Simulation summary

| Compound | Space group | System | Theory | Remark | Result |
|---|---|---|---|---|---|
| AlCl adsorbate on Mo(110) | - | - | detailed balance with unit sticking on r2SCAN+rVV10//rev-vdW-DF2 | the same calculation in rev-vdW-DF2 missed its lab check on binding energies; some starts fell apart, so it may be short-lived | log10(k_des/s⁻¹) at 200 °C -17.7; log10(k_des/s⁻¹) at 300 °C -11.9; log10(k_des/s⁻¹) at 400 °C -7.9 |
| Pt (111), bare | - | reaction MoCl5 → MoCl4* + Cl* at a full inhibitor layer of ethanol (bound by EtOH → C2H5O* + ½ H2; 4.2 per nm²), cell footprint 1.67 nm² | optB88-vdW//r2SCAN+rVV10 | not checked against measurements; the reference layer relaxed to a lower form | ΔE_r for forming the adsorbed products from the non-interacting reactants -0.92 eV |
| methylated a-SiO₂ (SiOCH model) with 2.8 Si-CH₃ and 1.4 OH per nm² | - | reaction O-H* + Ru(dmbd)(CO)3 → O-Ru(CO)3(dmbd·H)* (Ru(dmbd)(CO)3 = tricarbonyl(2,3-dimethylbutadiene)ruthenium), cell footprint 1.45 nm² | r2SCAN+rVV10 | one patch of a glass that a learned potential made; the slab may have a lower form | Bader charge of the reacting O atom at the transition state -1.54 e; Bader charge of the reacting H atom at the transition state 0.25 e; Bader charge of the reacting Ru atom at the transition state 0.96 e; Bader charge of the reacting C atom at the transition state -0.20 e |
| a 4-layer stack of H-MoTe2 in AbA BcB AbA BaB stacking | - | sites lettered from the bottom, anions in capitals | r2SCAN+rVV10 | not checked against measurements | interlayer binding energy per unit area per interface 21.96 meV/Å^2; potential step ΔV (upper minus lower vacuum) 0.2 mV; out-of-plane dipole moment per unit area P_2D (positive upward) 0.002 pC/m |
| MnCl2(10-14) | - | reaction Mn* + 2 Cl* + 2 NH3(g) → Mn vacancy + MnCl2(NH3)2(g) at a top Mn atom (originally bonded to 5 Cl), 1.58 nm² cell | HSE06-D3(BJ)//r2SCAN+rVV10 | not checked against measurements | net reaction energy per atom removed 1.03 eV |
| AlN | - | substitutional arsenic on the aluminum site (As(Al)), isotropic average, with 1e20 neutral defects per cm³ | r2SCAN + T-matrix and Boltzmann transport | this method missed its lab check | lattice thermal conductivity at 300 K with defect scattering from the mass difference only 184 W/m-K; lattice thermal conductivity κ_L at 300 K including only the force-constant perturbation of the defect 153 W/m-K |
| gas-phase dissociative ionization e⁻ + TeH(OEt) → TeH⁺ + OEt + 2 e⁻ | - | - | ωB97M-V//ωB97X-D3(BJ) | not checked against measurements; a structure keeps a stray imaginary mode | minimum energy thermochemically required for the reaction at 0 K 10.99 eV |
| GeAsSe | Pnna | B on Se's site | DD-RSH-CAM | - | shortest B–Ge separation, defect charge +1 1.99 Å; off-centre displacement of the B atom at charge +1 1.49 Å; shortest B–Ge separation, defect charge 0 2.04 Å; off-centre displacement of the B atom at charge 0 1.50 Å; shortest B–Ge separation, defect charge -1 2.04 Å; off-centre displacement of the B atom at charge -1 1.54 Å |
| Cu | #225 | free-standing 0.63 nm diameter [110] nanowire, 7 atoms per unit cell, T = 300 K, transport along the wire axis | PBEsol on rescaled r2SCAN geometries | not checked against measurements | ballistic Landauer conductance 5.99 G₀; Sharvin conductance per unit cross section G_Sh/A 1.48 ×10¹⁵ S/m²; ratio of ballistic conductance per cross-sectional area to that of the bulk 1.25; electrical conductivity normalized to the bulk value for the same constant relaxation time 1.16 |
| gaseous Mg(OMe)2⁻ | - | doublet, anion of: dimethoxomagnesium | ωB97X-D3(BJ) | - | shortest center-to-ligand Mg-O distance 1.870 Å; center-to-ligand d_max(Mg–O) 1.877 Å; ∠O–Mg–O 119 deg |
| β-Si3N4(0001) with 6.0 OH and 6.0 NH per nm² | - | etch step (*N)SiF3 + HF(g) + NH3(g) → *NH + NH3(g) + SiF4(g) (HF breaking the last Si-N back bond, with NH3 as the proton's relay; once the site has reacted with 2 HF), 1.50 nm² cell | RPBE//r2SCAN+rVV10 | r2SCAN+rVV10 missed its lab check on barriers; a lower adsorbed state, with the proton already passed, may exist; a proton is already shared or passed in the adsorbed state; the surface is metastable, as it has a lower form | barrier height ΔE‡ above the adsorbed pre-reaction complex 1.57 eV |
| amorphous gallium-zinc oxide (1:5 Ga:Zn) | - | Zn atom (bonded to 4 O; 3.53 Å from the defect) at an O vacancy holding one H (charge +1; as H on metal; the missing O was bonded to 4 Zn; nearest metals Zn at 1.8 Å, Zn at 1.9 Å, Zn at 1.9 Å, Zn at 2.7 Å and Ga at 3.8 Å) | DFT-r2SCAN | not checked against measurements; a learned potential made the glass; without the cell's charged background, about 0.2 eV higher per unit of positive charge; with the core hole its sign may differ | Zn 1s XPS binding energy shift (initial-state approximation) referenced to the mean of all Zn sites in the defect-free film 0.03 eV; defect-induced initial-state shift in the Zn 1s binding energy of the same atom 0.06 eV |
| Hf₀.₅Zr₀.₅O₂ (polar orthorhombic Pca2₁) doped with Mg on 3.12% of the cation sublattice and charge-balanced by vacancies on 1.56% of O sites | - | (111) film, +1% epitaxial strain, one Zr₁₆Hf₁₅MgO₆₃ SQS supercell | r2SCAN+rVV10 | - | effective number of nearest neighbors of O 3.4; mean bond distance of O to its bonded neighbours 2.140 Å |
| amorphous phase of In-Ga-Zn-O with 1:3:2 cation stoichiometry | - | Ga atom (bonded to 4 O; 3.03 Å from the defect) at an O vacancy holding one H (charge +1; as H on metal; the missing O was bonded to 1 In, 1 Ga and 1 Zn; nearest metals Zn at 1.7 Å, Ga at 2.0 Å, In at 2.6 Å, Ga at 3.1 Å and Ga at 3.2 Å) | DFT-r2SCAN | not checked against measurements; a learned potential made the glass; without the cell's charged background, about 0.2 eV higher per unit of positive charge; with the core hole its sign may differ | Ga 1s XPS binding energy shift (initial-state approximation) referenced to the mean of all Ga sites in the defect-free film 0.26 eV; defect-induced initial-state shift in the Ga 1s binding energy of the same atom 0.32 eV |
| isolated Nb atom on a suspended pristine 1H-MoTe₂ monolayer | - | at the first-order saddle point of the penetration path | r2SCAN+rVV10 | the spin state depends on the k-mesh; the top is a crossing of two electronic states | Hirshfeld moment on Nb 0.76 μ_B; net magnetic moment (spin) 1 μ_B |
| pre-reactive complex for gas-phase ligand exchange between TaI₅ and AlCl₃ to form TaClI₄ and AlCl₂I | - | total electron spin 0 | PW6B95-D3(BJ)//ωB97X-D3(BJ) | not checked against measurements | enthalpy minus the summed enthalpies of the isolated reactants, all at 298 K -67.2 kJ/mol |